Calculated properties

PBEsol run on LaTiO3 (space group P-1), neutral La vacancy, 30-atom cell (remark: doubtful: the average over energy may be far from the value at the Fermi level itself, and can even change the other way) finished: DOS within ~0.4 eV of E_F = 0.174 states/eV per atom
mBEEF run on (11-20)-oriented PtAg3 surface (space group R-3m, #166), t_film = 8.4 Å finished: workfunction = 4.3 eV